Simulation summary

Crystal	Case	Method	Remark	in-plane surface stress τ in the direction of the 5.13 Å cell vector (positive in tension) [N/m]	Surface stress f⊥ (perpendicular to the 5.13 Å cell edge, positive for tension) [N/m]	Magnitude of the surface shear stress along the 5.13 Å cell edge [N/m]
free-standing (011) slab of monoclinic (P21/c) ZrO2 with 8 cation layers	per face and per 38 Å² cell: 1 O exchanged, each for 2 F	r²SCAN+rVV10	not checked against measurements	-1.56	1.81	0.02